Simulation summary

When a 2D sheet of HfTa2TiSe8 (space group No. 8) (1 ML) is calculated with HSE06+D3(BJ), the electron work function is 5.01 eV.